## N in place of one Si atom 4.5 Å below the Si-terminated IrSi(011) surface, axes b < a < c, N relaxes off the site
RPBE on rescaled rev-vdW-DF2 geometries results
remark: the same calculation in rev-vdW-DF2 missed its lab check on pure metals
ΔE_sub (N from NH3(g) − 3/2 H2(g), Si to Si(s)): 5.48 eV

## Al-doped stepped Ir(211) (one dopant atom on the Ir site 4.6 Å below the surface)
BEEF-vdW on rescaled rev-vdW-DF2 geometries results
remark: the same calculation in rev-vdW-DF2 missed its lab check on pure metals
E_sub (Al replacing Ir, solid Al and Ir as references): -1.31 eV

## one gallium atom replacing a host atom in the outermost atomic plane of the stepped (10-15) face of ruthenium
r2SCAN+rVV10 on rescaled rev-vdW-DF2 geometries results
remark: the same calculation in rev-vdW-DF2 missed its lab check on pure metals
ΔE_sub (Ga from GaH3(g) − 3/2 H2(g), Ru to Ru(s)): -3.59 eV
E_seg (vs. equivalent site 3.9 Å deep, negative when this site is preferred): -1.83 eV

## B in place of one Mo atom 5.0 Å below the Si-terminated tetragonal MoSi2(112) surface, B relaxes off the site
r2SCAN+rVV10 on rescaled rev-vdW-DF2 geometries results
remark: the same calculation in rev-vdW-DF2 missed its lab check on pure metals; metastable, as the impurity lies lower away from the site
ΔE_sub (B from BH3(g) − 3/2 H2(g), Mo to Mo(s)): 4.59 eV

## C in place of one Ni atom 0.2 Å below the Al/Ni-terminated NiAl(110) surface, C relaxes off the site
BEEF-vdW on rescaled rev-vdW-DF2 geometries results
remark: the same calculation in rev-vdW-DF2 missed its lab check on pure metals
C-for-Ni replacement energy (reservoirs: gaseous CH4 minus 2 H2, ferromagnetic bulk Ni): 3.80 eV
E_seg (vs. equivalent site 4.2 Å deep, negative when this site is preferred): -0.95 eV

## Sn in place of one Ni atom 0.1 Å below the Ni/Si-terminated NiSi(010) surface, axes b < a < c, Sn relaxes off the site
RPBE on rescaled rev-vdW-DF2 geometries results
remark: the same calculation in rev-vdW-DF2 missed its lab check on pure metals; metastable, as a structure with a displaced host atom lies lower
substitution energy (Sn taken from solid α-Sn, Ni returned to ferromagnetic solid Ni): 0.42 eV
E_seg (vs. equivalent site 5.0 Å deep, negative when this site is preferred): -3.50 eV

## substitutional Sb at the Ti site 4.7 Å below the Si-terminated C54-TiSi2(111) surface, axes a < b < c
RPBE on rescaled rev-vdW-DF2 geometries results
remark: the same calculation in rev-vdW-DF2 missed its lab check on pure metals; the clean surface is partly reconstructed
ΔE_sub (Sb from SbH3(g) − 3/2 H2(g), Ti to Ti(s)): 3.94 eV

## C_Co in CoAl(110) (Al/Co-terminated, site depth 0.2 Å), C relaxes off the site
r2SCAN+rVV10 on rescaled rev-vdW-DF2 geometries results
remark: the same calculation in rev-vdW-DF2 missed its lab check on pure metals; the slab may have a lower magnetic state
C-for-Co replacement energy (reservoirs: gaseous CH4 minus 2 H2, ferromagnetic bulk Co): 3.38 eV
E_seg (vs. equivalent site 4.1 Å deep, negative when this site is preferred): -2.39 eV

## Ti substituting for W in amorphous WSi2, mean over sites
r2SCAN meta-GGA results
remark: not checked against measurements; a learned potential made the glass
substitution energy relative to bulk Ti and bulk W: -1.03 eV

## Ta in place of one Mo atom 1.5 Å below the Si-terminated Mo3Si(110) surface
rev-vdW-DF2 results
remark: this method missed its lab check on pure metals
E_sub (Ta replacing Mo, solid Ta and Mo as references): -0.20 eV
E_seg (vs. equivalent site 4.1 Å deep, negative when this site is preferred): -0.04 eV

## P_Nb defect 0.7 Å beneath the Si-terminated (10-12) surface of NbSi2, P relaxes off the site
BEEF-vdW on rescaled rev-vdW-DF2 geometries results
remark: the same calculation in rev-vdW-DF2 missed its lab check on pure metals
ΔE_sub (P from PH3(g) − 3/2 H2(g), Nb to Nb(s)): 1.58 eV

## Ru substituting for W in amorphous W2C, mean over sites
r2SCAN meta-GGA results
remark: not checked against measurements; a learned potential made the glass
substitution energy relative to bulk Ru and bulk W: 0.08 eV

## one sulfur atom incorporated on the aluminum sublattice of Al3Sc at 4.9 Å below the Al/Sc-terminated (111) face
BEEF-vdW on rescaled rev-vdW-DF2 geometries results
remark: the same calculation in rev-vdW-DF2 missed its lab check on pure metals
formation energy of substitutional S on the Al site relative to H2S(g) − H2(g) and Al(s): 0.36 eV

## substitutional Sb on the Si site 0.6 Å below the Ni-terminated δ-Ni2Si(100) surface, axes b < a < c, Sb relaxes off the site
r2SCAN+rVV10 on rescaled rev-vdW-DF2 geometries results
remark: the same calculation in rev-vdW-DF2 missed its lab check on pure metals; the clean slab may be magnetic
ΔE_sub (Sb from SbH3(g) − 3/2 H2(g), Si to Si(s)): -1.50 eV

## Si-terminated TaSi2(10-12) surface with one Si atom at 4.2 Å depth replaced by Ti
RPBE on rescaled rev-vdW-DF2 geometries results
remark: the same calculation in rev-vdW-DF2 missed its lab check on pure metals
E_sub (Ti replacing Si, solid Ti and Si as references): 0.95 eV

## one phosphorus atom replacing a host atom in the outermost atomic plane of the stepped (211) face of rhodium
RPBE on rescaled rev-vdW-DF2 geometries results
remark: the same calculation in rev-vdW-DF2 missed its lab check on pure metals
ΔE_sub (P from PH3(g) − 3/2 H2(g), Rh to Rh(s)): -2.05 eV
E_seg (vs. equivalent site 4.5 Å deep, negative when this site is preferred): -2.17 eV

## C substituting for one Al atom in the outermost atomic layer of Al-terminated Al3Ta(110), C relaxes off the site
r2SCAN+rVV10 on rescaled rev-vdW-DF2 geometries results
remark: the same calculation in rev-vdW-DF2 missed its lab check on pure metals
substitutional incorporation energy (C supplied by gaseous CH4 minus 2 H2, displaced Al going to crystalline Al): 3.78 eV
E_seg (vs. equivalent site 5.3 Å deep, negative when this site is preferred): -0.49 eV

## Si-terminated ZrSi2(021) surface with one Si atom at 5.3 Å depth replaced by F, axes c < a < b
rev-vdW-DF2 results
remark: this method missed its lab check on pure metals
formation energy of substitutional F on the Si site relative to HF(g) − 1/2 H2(g) and Si(s): 1.66 eV

## Ti in place of one Pt atom 4.0 Å below the Si-terminated PtSi(011) surface, axes b < a < c
rev-vdW-DF2 results
remark: this method missed its lab check on pure metals
E_sub (Ti replacing Pt, solid Ti and Pt as references): 0.25 eV

## Ta_Rh in RhAl(110) (Al/Rh-terminated, site depth 4.3 Å)
rev-vdW-DF2 results
remark: this method missed its lab check on pure metals
E_sub (Ta replacing Rh, solid Ta and Rh as references): 3.56 eV

## O in place of one Si atom 2.1 Å below the Ru/Si-terminated CsCl-type RuSi(110) surface, O relaxes off the site
RPBE on rescaled rev-vdW-DF2 geometries results
remark: the same calculation in rev-vdW-DF2 missed its lab check on pure metals; metastable, as the impurity lies over 1 eV lower away from the site
formation energy of substitutional O on the Si site relative to H2O(g) − H2(g) and Si(s): 4.53 eV
E_seg (vs. equivalent site 4.2 Å deep, negative when this site is preferred): 0.67 eV

## F substituting for one Si atom in the outermost atomic layer of Si-terminated CoSi2(111)
rev-vdW-DF2 results
remark: this method missed its lab check on pure metals; the thin clean slab is slightly more stable with its upper planes slid
formation energy of substitutional F on the Si site relative to HF(g) − 1/2 H2(g) and Si(s): 1.30 eV
E_seg (vs. equivalent site 6.1 Å deep, negative when this site is preferred): -1.45 eV

## single iodine solute atom on a substitutional site 2.2 Å below the (110) surface of tungsten
BEEF-vdW on rescaled rev-vdW-DF2 geometries results
remark: the same calculation in rev-vdW-DF2 missed its lab check on pure metals
formation energy of substitutional I on the W site relative to HI(g) − 1/2 H2(g) and W(s): 5.21 eV
E_seg (vs. equivalent site 4.4 Å deep, negative when this site is preferred): 0.20 eV

## Ir substituting for W in amorphous Ni55W45, mean over sites
PBEsol on r2SCAN geometries results
remark: not checked against measurements; a learned potential made the glass; only 1 site gave a value
substitution energy relative to bulk Ir and bulk W: -0.26 eV